According to PBEsol, hexagonal MnNi6Zn [#187] (uniaxial strain ∥ [1-100]: -3.6%) has a volume per atom of 11 Å³ per atom.